Computed values

Si(OEt)4 adsorbed on fluorinated α-Al2O3(0001), with 15.3 bridging F per nm², molecular adsorbate, areal density 0.73 nm⁻²
functional: r2SCAN+rVV10
remark: not checked against measurements
adsorption energy (negative if bound): -0.69 eV

β-Si3N4(0001) with 6.0 Cl and 6.0 NH per nm² and adsorbed HCl, molecular adsorbate, areal density 0.67 nm⁻²
functional: rev-vdW-DF2//r2SCAN+rVV10
remark: not checked against measurements
adsorption energy (negative if bound): -0.15 eV

H2O adsorbed on graphite(0001), molecular adsorbate, areal density 0.77 nm⁻²
functional: r2SCAN+rVV10
adsorption energy (negative if bound): -0.14 eV

Mo(CO)6/α-MoO3(010) adsorption system, bare surface, molecular adsorbate, areal density 0.77 nm⁻²
functional: rev-vdW-DF2//r2SCAN+rVV10
remark: not checked against measurements
adsorption energy (negative if bound): -0.29 eV

Ti(NMe2)4 adsorbed on θ-TaN(0001), with a full layer of NH in the places of the next N, molecular adsorbate, areal density 1.12 nm⁻²
functional: rev-vdW-DF2
remark: not checked against measurements; an idealized termination
adsorption energy (negative if bound): -0.75 eV

TiI4 adsorbed on the (110) facet of Al3Ti with Al as the terminating layer
functional: rev-vdW-DF2
remark: this method missed its lab check
adsorption energy E_ads (negative = bound): -2.44 eV
formation energy relative to Ti(s), HI(g) and H2(g): -6.93 eV

NH2 on the 2×1 Si(100) surface, each dimer half OH- and half H-terminated, with the OH ends all on one side of the row, molecular adsorbate, areal density 0.85 nm⁻²
functional: rev-vdW-DF2//r2SCAN+rVV10
remark: not checked against measurements; a self-trapped state could be lower; the gap nearly closes, so it's sensitive to the cell and method; at best metastable, as a reacted form is lower in r2SCAN+rVV10; a bond of the surface opens
adsorption energy (negative if bound): -2.15 eV

adsorbed MoOCl4 on CH3-terminated amorphous SiO2, with 4.1 CH3 per nm² bonded to surface Si, molecular adsorbate, areal density 0.69 nm⁻²
functional: rev-vdW-DF2//r2SCAN+rVV10
remark: not checked against measurements; one small patch, and a learned potential made the glass
adsorption energy (negative if bound): -0.50 eV

CH2F2 on an amorphous HfO2 film surface with [OH] = 6.7 nm⁻², molecular adsorbate, areal density 0.84 nm⁻²
functional: HSE06-D3//r2SCAN+rVV10
remark: not checked against measurements; one small patch, and a learned potential made the glass
adsorption energy (negative if bound): -0.54 eV

atomic H adsorbed on bare RuO2(110), coverage 0.85 per nm²
functional: rev-vdW-DF2
remark: the same calculation in r2SCAN+rVV10 missed its lab check
adsorption energy (negative if bound): -3.50 eV
adsorption energy relative to ½ H2: -1.07 eV

CH3CHCH2 adsorbed on Si-terminated t-WSi2(112)
functional: r2SCAN+rVV10//rev-vdW-DF2
remark: the same calculation in rev-vdW-DF2 missed its lab check
adsorption energy E_ads (negative = bound): -1.54 eV
ΔE_form (ref. CH4(g) and H2(g)): 1.63 eV

HexSH adsorbed on bare Mo(110), molecular adsorbate, areal density 0.89 nm⁻²
functional: vdW-DF2
remark: the same calculation in r2SCAN+rVV10 missed its lab check; at best metastable, as a reacted form is lower in r2SCAN+rVV10
adsorption energy (negative if bound): -1.26 eV